Compound & Symmetry & Case & Theory & Remark & Surface formation energy [J/m^2] \\
\hline
CeIn2Bi & P4/mmm & (101) surface & DFT (r2SCAN) & - & 0.7 \\
YNiSn intermetallic & Pnma & (101) surface, without spin polarization & DFT (r2SCAN) & - & 1.1 \\
Ge$_3$AsTe$_6$ (001) surface & P2$_1$/m & - & r²SCAN+D4 & - & 0.2 \\
MnZr$_3$P$_8$O$_{28}$ (100) surface & P1 & - & DFT (r2SCAN) & may be polar & 0.8 \\